{"formula": "Ca₂RhCu₃", "sg": "R3̄m", "xc": "r2SCAN", "remark": "metallic, and in good metals electrons carry most of the heat", "Pugh's ductility index (B/G)": 2.42, "longitudinal elastic wave velocity (vl) [km s⁻¹]": 4.76, "speed of sound (transverse waves) [km s⁻¹]": 2.46, "mean sound velocity vm [km s⁻¹]": 2.75, "T_Debye [K]": 319, "amorphous limit of the lattice thermal conductivity [W/m·K]": 0.82}
{"formula": "V₃Mn₂Ga₂", "sg": "R3̄m", "xc": "r2SCAN", "remark": "metallic, and in good metals electrons carry most of the heat", "Pugh's ductility index (B/G)": 1.40, "longitudinal elastic wave velocity (vl) [km s⁻¹]": 5.68, "speed of sound (transverse waves) [km s⁻¹]": 3.43, "mean sound velocity vm [km s⁻¹]": 3.80, "T_Debye [K]": 474, "amorphous limit of the lattice thermal conductivity [W/m·K]": 1.2}
{"formula": "BaTeSe₃", "sg": "P2₁/c", "xc": "r²SCAN+rVV10", "remark": "metallic, and in good metals electrons carry most of the heat", "Pugh's ductility index (B/G)": 2.06, "longitudinal elastic wave velocity (vl) [km s⁻¹]": 3.02, "speed of sound (transverse waves) [km s⁻¹]": 1.64, "mean sound velocity vm [km s⁻¹]": 1.83, "T_Debye [K]": 175, "amorphous limit of the lattice thermal conductivity [W/m·K]": 0.36}
{"formula": "K2GdF5", "sg": "Pnma", "xc": "r2SCAN", "Pugh's ductility index (B/G)": 1.83, "longitudinal elastic wave velocity (vl) [km s⁻¹]": 4.03, "speed of sound (transverse waves) [km s⁻¹]": 2.26, "mean sound velocity vm [km s⁻¹]": 2.52, "T_Debye [K]": 296, "amorphous limit of the lattice thermal conductivity [W/m·K]": 0.74}
{"formula": "YPt8", "sg": "I4/mmm", "xc": "r2SCAN", "remark": "metallic, and in good metals electrons carry most of the heat", "Pugh's ductility index (B/G)": 2.98, "longitudinal elastic wave velocity (vl) [km s⁻¹]": 4.17, "speed of sound (transverse waves) [km s⁻¹]": 2.01, "mean sound velocity vm [km s⁻¹]": 2.26, "T_Debye [K]": 266, "amorphous limit of the lattice thermal conductivity [W/m·K]": 0.71}
{"formula": "ZrNb₂Sn", "sg": "Cmcm", "xc": "r2SCAN", "remark": "metallic, and in good metals electrons carry most of the heat", "Pugh's ductility index (B/G)": 3.86, "longitudinal elastic wave velocity (vl) [km s⁻¹]": 4.83, "speed of sound (transverse waves) [km s⁻¹]": 2.12, "mean sound velocity vm [km s⁻¹]": 2.39, "T_Debye [K]": 260, "amorphous limit of the lattice thermal conductivity [W/m·K]": 0.67}
{"formula": "Sc₂Zn₂Al", "sg": "P4/mbm", "xc": "r2SCAN", "remark": "metallic, and in good metals electrons carry most of the heat", "Pugh's ductility index (B/G)": 2.19, "longitudinal elastic wave velocity (vl) [km s⁻¹]": 5.51, "speed of sound (transverse waves) [km s⁻¹]": 2.94, "mean sound velocity vm [km s⁻¹]": 3.28, "T_Debye [K]": 370, "amorphous limit of the lattice thermal conductivity [W/m·K]": 0.91}
{"formula": "TiPd₅Al", "sg": "P4/mmm", "xc": "r2SCAN", "remark": "metallic, and in good metals electrons carry most of the heat", "Pugh's ductility index (B/G)": 2.35, "longitudinal elastic wave velocity (vl) [km s⁻¹]": 5.31, "speed of sound (transverse waves) [km s⁻¹]": 2.77, "mean sound velocity vm [km s⁻¹]": 3.10, "T_Debye [K]": 372, "amorphous limit of the lattice thermal conductivity [W/m·K]": 0.98}
{"formula": "monoclinic lithium zirconium oxide", "sg": "C2/c", "xc": "r2SCAN", "Pugh's ductility index (B/G)": 1.87, "longitudinal elastic wave velocity (vl) [km s⁻¹]": 6.72, "speed of sound (transverse waves) [km s⁻¹]": 3.75, "mean sound velocity vm [km s⁻¹]": 4.18, "T_Debye [K]": 575, "amorphous limit of the lattice thermal conductivity [W/m·K]": 1.7}
{"formula": "ordered Ba₀.₂₅Sr₀.₅Ca₀.₂₅Se", "sg": "P2/m", "xc": "r²SCAN+rVV10", "Pugh's ductility index (B/G)": 1.58, "longitudinal elastic wave velocity (vl) [km s⁻¹]": 4.35, "speed of sound (transverse waves) [km s⁻¹]": 2.55, "mean sound velocity vm [km s⁻¹]": 2.82, "T_Debye [K]": 268, "amorphous limit of the lattice thermal conductivity [W/m·K]": 0.54}
{"formula": "Ba₂LaSe₃", "sg": "P3̄m1", "xc": "r²SCAN+rVV10", "remark": "metallic, and in good metals electrons carry most of the heat", "Pugh's ductility index (B/G)": 1.79, "longitudinal elastic wave velocity (vl) [km s⁻¹]": 4.03, "speed of sound (transverse waves) [km s⁻¹]": 2.28, "mean sound velocity vm [km s⁻¹]": 2.53, "T_Debye [K]": 236, "amorphous limit of the lattice thermal conductivity [W/m·K]": 0.47}
{"formula": "Sc₂FeIr₅B₂", "sg": "P4/mbm", "xc": "r2SCAN", "remark": "metallic, and in good metals electrons carry most of the heat", "Pugh's ductility index (B/G)": 2.15, "longitudinal elastic wave velocity (vl) [km s⁻¹]": 5.37, "speed of sound (transverse waves) [km s⁻¹]": 2.88, "mean sound velocity vm [km s⁻¹]": 3.21, "T_Debye [K]": 404, "amorphous limit of the lattice thermal conductivity [W/m·K]": 1.1}
{"formula": "La₅Au₂N₂", "sg": "Ima2", "xc": "r²SCAN+rVV10", "remark": "metallic, and in good metals electrons carry most of the heat", "Pugh's ductility index (B/G)": 3.45, "longitudinal elastic wave velocity (vl) [km s⁻¹]": 3.56, "speed of sound (transverse waves) [km s⁻¹]": 1.63, "mean sound velocity vm [km s⁻¹]": 1.83, "T_Debye [K]": 183, "amorphous limit of the lattice thermal conductivity [W/m·K]": 0.43}
{"formula": "AgScSnSeS₂", "sg": "Cmcm", "xc": "r2SCAN", "Pugh's ductility index (B/G)": 1.91, "longitudinal elastic wave velocity (vl) [km s⁻¹]": 3.84, "speed of sound (transverse waves) [km s⁻¹]": 2.13, "mean sound velocity vm [km s⁻¹]": 2.38, "T_Debye [K]": 248, "amorphous limit of the lattice thermal conductivity [W/m·K]": 0.55}
{"formula": "La₄Zn", "sg": "I4/mmm", "xc": "r2SCAN", "remark": "metallic, and in good metals electrons carry most of the heat", "Pugh's ductility index (B/G)": 1.46, "longitudinal elastic wave velocity (vl) [km s⁻¹]": 3.15, "speed of sound (transverse waves) [km s⁻¹]": 1.88, "mean sound velocity vm [km s⁻¹]": 2.08, "T_Debye [K]": 192, "amorphous limit of the lattice thermal conductivity [W/m·K]": 0.37}
{"formula": "C₈H₈FNO", "sg": "Cc", "xc": "r²SCAN+rVV10", "Pugh's ductility index (B/G)": 2.74, "longitudinal elastic wave velocity (vl) [km s⁻¹]": 3.69, "speed of sound (transverse waves) [km s⁻¹]": 1.83, "mean sound velocity vm [km s⁻¹]": 2.05, "T_Debye [K]": 289, "amorphous limit of the lattice thermal conductivity [W/m·K]": 0.92}
{"formula": "Na₂ZnSn₂S₆", "sg": "Fdd2", "xc": "r²SCAN+rVV10", "Pugh's ductility index (B/G)": 2.21, "longitudinal elastic wave velocity (vl) [km s⁻¹]": 3.73, "speed of sound (transverse waves) [km s⁻¹]": 1.98, "mean sound velocity vm [km s⁻¹]": 2.21, "T_Debye [K]": 225, "amorphous limit of the lattice thermal conductivity [W/m·K]": 0.50}
{"formula": "In₃Se₄", "sg": "P4̄3m", "xc": "r²SCAN+rVV10", "remark": "metallic, and in good metals electrons carry most of the heat", "Pugh's ductility index (B/G)": 9.58, "longitudinal elastic wave velocity (vl) [km s⁻¹]": 2.57, "speed of sound (transverse waves) [km s⁻¹]": 0.78, "mean sound velocity vm [km s⁻¹]": 0.89, "T_Debye [K]": 85, "amorphous limit of the lattice thermal conductivity [W/m·K]": 0.24}
{"formula": "LaNb3O9", "sg": "P21/m", "xc": "r2SCAN", "Pugh's ductility index (B/G)": 1.70, "longitudinal elastic wave velocity (vl) [km s⁻¹]": 6.59, "speed of sound (transverse waves) [km s⁻¹]": 3.79, "mean sound velocity vm [km s⁻¹]": 4.21, "T_Debye [K]": 531, "amorphous limit of the lattice thermal conductivity [W/m·K]": 1.4}
{"formula": "NbNiCuIn", "sg": "F4̄3m", "xc": "r2SCAN", "remark": "metallic, and in good metals electrons carry most of the heat", "Pugh's ductility index (B/G)": 3.08, "longitudinal elastic wave velocity (vl) [km s⁻¹]": 5.12, "speed of sound (transverse waves) [km s⁻¹]": 2.44, "mean sound velocity vm [km s⁻¹]": 2.74, "T_Debye [K]": 332, "amorphous limit of the lattice thermal conductivity [W/m·K]": 0.92}
{"formula": "Cu₂CdGeTe₃Se", "sg": "Cm", "xc": "r²SCAN+rVV10", "Pugh's ductility index (B/G)": 2.50, "longitudinal elastic wave velocity (vl) [km s⁻¹]": 3.82, "speed of sound (transverse waves) [km s⁻¹]": 1.95, "mean sound velocity vm [km s⁻¹]": 2.19, "T_Debye [K]": 218, "amorphous limit of the lattice thermal conductivity [W/m·K]": 0.48}
{"formula": "SrLaY2Ru", "sg": "P4/mmm", "xc": "r2SCAN", "remark": "metallic, and in good metals electrons carry most of the heat", "Pugh's ductility index (B/G)": 2.08, "longitudinal elastic wave velocity (vl) [km s⁻¹]": 3.80, "speed of sound (transverse waves) [km s⁻¹]": 2.06, "mean sound velocity vm [km s⁻¹]": 2.29, "T_Debye [K]": 210, "amorphous limit of the lattice thermal conductivity [W/m·K]": 0.41}
{"formula": "YFeCo", "sg": "P6̄m2", "xc": "r2SCAN", "remark": "metallic, and in good metals electrons carry most of the heat", "Pugh's ductility index (B/G)": 2.13, "longitudinal elastic wave velocity (vl) [km s⁻¹]": 5.26, "speed of sound (transverse waves) [km s⁻¹]": 2.83, "mean sound velocity vm [km s⁻¹]": 3.16, "T_Debye [K]": 361, "amorphous limit of the lattice thermal conductivity [W/m·K]": 0.89}
{"formula": "Ba2Sr3Au2", "sg": "C2/m", "xc": "r2SCAN", "remark": "metallic, and in good metals electrons carry most of the heat", "Pugh's ductility index (B/G)": 1.75, "longitudinal elastic wave velocity (vl) [km s⁻¹]": 2.38, "speed of sound (transverse waves) [km s⁻¹]": 1.36, "mean sound velocity vm [km s⁻¹]": 1.51, "T_Debye [K]": 129, "amorphous limit of the lattice thermal conductivity [W/m·K]": 0.23}